First-principles data

At the r²SCAN level, the B_Si–Oᵢ pair in β-Si₃N₄ (space group #176) (charge -1) (remark: such values missed their lab check) shows an initial-state chemical shift of the nitrogen 1s binding energy for one atom 0.9 Å from the centre of the defect, referenced to the perfect lattice of 1.61 eV, an initial-state chemical shift of the nitrogen 1s binding energy for one atom 1.8 Å from the centre of the defect, referenced to the perfect lattice of -0.82 eV, an initial-state chemical shift of the silicon 2p binding energy for one atom 2.2 Å from the centre of the defect, referenced to the perfect lattice of -0.18 eV, an initial-state chemical shift of the nitrogen 1s binding energy for one atom 2.2 Å from the centre of the defect, referenced to the perfect lattice of -0.81 eV, an initial-state chemical shift of the silicon 2p binding energy for one atom 2.4 Å from the centre of the defect, referenced to the perfect lattice of -0.26 eV and an initial-state chemical shift of the silicon 2p binding energy for one atom 2.6 Å from the centre of the defect, referenced to the perfect lattice of -0.51 eV.